First-principles data

Compound	Space group	System	Method	Result
lithium tantalum niobium oxide (Li2TaNbO6)	P4/mmm, no. 123	-	DFT-PBEsol	softest optical mode frequency at q = 0 (negative if unstable) -233.6 cm^-1; ⟨ε_∞⟩ 5.723; long-wavelength refractive index n_∞ averaged over polarisation directions 2.392; birefringence (n_e − n_o) -0.002
ZrTaC2	R-3m	-	DFT-PBEsol	softest optical mode frequency at q = 0 (negative if unstable) 153.1 cm^-1
ordered InP0.5As0.5	R3m, no. 160	-	GFN1-xTB (tight binding)	softest optical mode frequency at q = 0 (negative if unstable) 17.29 cm^-1
MoAg	Cmmm	+2% uniaxial strain along [001]	DFT (LDA)	softest optical mode frequency at q = 0 (negative if unstable) 68.90 cm^-1